{"compound": "ScTiN (100)", "space_group": "Pnma", "system": "8.0 Å thick", "method": "DFT-PBEsol", "calculated Eg [eV]": 0.00}
{"compound": "ordered Sn0.5Ge0.5O2 (001)", "space_group": "C2/m", "system": "22.3 Å thick", "method": "DFT-HSE06", "calculated Eg [eV]": 4.10}
{"compound": "CaCuO2", "space_group": "Cmcm", "system": "(001) surface, 7.7 Å film", "method": "DFT-HSE06", "calculated Eg [eV]": 1.09, "experiment": "bulk CaCuO2 (P4/mmm): band gap 1.5 eV"}
{"compound": "MgCu2SiSe4 (100)", "space_group": "I-42m", "system": "11.3 Å thick", "method": "DFT-r2SCAN", "calculated Eg [eV]": 1.37}
{"compound": "MnSb2 (111)", "space_group": "Pa-3", "system": "3.7 Å thick", "method": "DFT-HSE06", "calculated Eg [eV]": 0.00}
{"compound": "ordered In0.5Al0.5As0.25Sb0.75 (010)", "space_group": "P1", "system": "8.8 Å thick", "method": "DFT-PBEsol", "calculated Eg [eV]": 0.75}
{"compound": "Sc6AlN7", "space_group": "C2/m", "method": "DFT-r2SCAN", "calculated Eg [eV]": 0.56}
{"compound": "Rb2LiCrI6", "system": "slab model of the (10-10) surface, ~14 Å thick, indexed on the ordered crystal's axes, outermost I replaced by Br", "method": "DFT-HSE06", "calculated Eg [eV]": 2.08}
{"compound": "AgZnAsO4 (100)", "space_group": "I-4", "system": "12.4 Å thick", "method": "r2SCAN+rVV10", "calculated Eg [eV]": 1.50}
{"compound": "Tl2HSBr", "system": "slab model of the (100) surface, thickness: approx. 12 Å, indexing: ordered cell", "method": "HSEsol", "calculated Eg [eV]": 2.49}
{"compound": "Mn2FePtNi2 (110)", "space_group": "P4mm", "system": "3.8 Å thick", "method": "DFT-HSE06", "calculated Eg [eV]": 0.00}
{"compound": "AgInGeO4 (100)", "space_group": "I-4", "system": "13.5 Å thick", "method": "DFT-HSE06", "calculated Eg [eV]": 2.16}
{"compound": "GaSeF", "space_group": "Pnnm", "system": "free-standing 2D crystal, 2 layers thick", "method": "HSE06+D3", "calculated Eg [eV]": 4.03}
{"compound": "AgAu3Sb", "space_group": "C2/c", "method": "DFT-HSE06", "calculated Eg [eV]": 0.00}
{"compound": "K2IrO4 (001)", "space_group": "C2/m", "system": "17.4 Å thick", "method": "DFT-PBEsol", "calculated Eg [eV]": 0.00}
{"compound": "Ag6ZrSnSe8", "space_group": "Amm2", "method": "DFT-HSE06", "calculated Eg [eV]": 0.00}
{"compound": "AlB3PSb3", "space_group": "Pm", "method": "DFT-PBEsol", "calculated Eg [eV]": 0.00}
{"compound": "LiCaAs", "system": "slab model of the (001) surface, thickness of about 8 Å, with substitution of the outermost Ca by Ba", "method": "DFT-r2SCAN", "calculated Eg [eV]": 0.64}
{"compound": "SrPt2CuSi2", "system": "slab model of the (10-10) surface, ~11 Å thick, indexed on the ordered crystal's axes, outermost Pt replaced by Ni", "method": "DFT-HSE06", "calculated Eg [eV]": 0.00}
{"compound": "WPtAu (100)", "space_group": "P4/nmm", "system": "5.5 Å thick", "method": "HSEsol", "calculated Eg [eV]": 0.00}
{"compound": "ZnO (11-20)", "space_group": "R3m", "system": "8.1 Å thick", "method": "HISS", "calculated Eg [eV]": 3.76, "experiment": "bulk ZnO (wurtzite, P63mc): band gap 3.35 eV (300 K, direct)"}
{"compound": "ilmenite-type ZnSiO3", "space_group": "R-3", "method": "DFT-HSE06", "calculated Eg [eV]": 5.93}
{"compound": "MnGaSi", "space_group": "I4/mmm", "method": "DFT-HSE06", "calculated Eg [eV]": 0.00}
{"compound": "RbGaP", "space_group": "C2/m", "method": "DFT-HSE06", "calculated Eg [eV]": 1.03}
{"compound": "Al2TeSe4", "space_group": "I4/m", "method": "DFT-r2SCAN", "calculated Eg [eV]": 1.71}
{"compound": "B2 GdAl (110)", "system": "5.1 Å thick", "method": "DFT-HSE06", "calculated Eg [eV]": 0.00}
{"compound": "Pd2Au3CuSn6", "space_group": "C2/m", "method": "vdW-DF-C09", "calculated Eg [eV]": 0.00}
{"compound": "Au2In", "space_group": "I4/mcm", "system": "(101) surface, 11.4 Å film", "method": "DFT-PBEsol", "calculated Eg [eV]": 0.00}
{"compound": "SrMg2Pt (11-20)", "space_group": "R3m", "system": "13.8 Å thick", "method": "DFT-HSE06", "calculated Eg [eV]": 0.00}
{"compound": "Hf2ZnC (001)", "space_group": "Cmcm", "system": "6.7 Å thick", "method": "vdW-DF3-opt1", "calculated Eg [eV]": 0.00}
{"compound": "Zr3VS8", "space_group": "R-3m", "system": "free-standing 2D crystal, layer number N = 1", "method": "rVV10", "calculated Eg [eV]": 0.00}
{"compound": "TaW2Mo (110)", "space_group": "Fm-3m", "system": "6.7 Å thick", "method": "r2SCAN+SOC", "calculated Eg [eV]": 0.00}